Q: What does PBEsol give for a (100) slab of ordered Sr₀.₅Ca₀.₅TiO₃ [No. 121] (film thickness 5.4 Å)?
A: The ionisation energy is 5.7 eV.

Task: estimate the PBE result for a (010) slab of ordered ScTa₀.₅Nb₀.₅O₄ [No. 65] (film thickness 6.9 Å).
Answer: ionisation energy 7.0 eV

Q: What does PBE+D3 give for a (110) slab of ordered Mg₀.₅Zn₀.₅O [No. 123] (film thickness 8.5 Å)?
A: The ionisation energy is 4.6 eV.

In experiments on InP (phase not stated), the ionisation energy is 5.69 eV (photothreshold).
Q: What does HSE06@PBE give for a (10-10) slab of WZ indium phosphide (film thickness 14.4 Å)?
A: The ionisation energy is 5.5 eV.

Q: What does WC give for a (11-20) slab of ordered Cd₀.₅Zn₀.₅Te [No. 156] (film thickness 4.5 Å)?
A: The ionisation energy is 5.7 eV.

Q: What does LDA give for a 2D form of ordered GaTe₀.₅S₀.₅ (remark: doubtful)?
A: The ionisation energy is 4.9 eV.

Task: estimate the PBEsol result for a (110) slab of AlGaInP₃ [No. 20] (film thickness 10.6 Å).
Answer: ionisation energy 5.1 eV

Q: What does LDA give for a sheet of PbZnSe2 [R3m] (1 layer)?
A: The ionisation energy is 6.1 eV.

Task: estimate the PBE result for the (10-10) surface of Mg2SnZn3S3Se3 [P31m] (12.1 Å film).
Answer: ionisation energy 5.0 eV

Task: estimate the LDA result for the (11-20) surface of ZnSiN2 [R-3m] (5.6 Å film).
Answer: ionisation energy 5.5 eV

Q: What does r2SCAN give for a (100) slab of Hg₂MgSTe₂ [No. 44] (film thickness 8.9 Å)?
A: The ionisation energy is 5.5 eV.

Q: What does PBE give for a (001) slab of FHfN [No. 2] (film thickness 5.3 Å)?
A: The ionisation energy is 5.1 eV.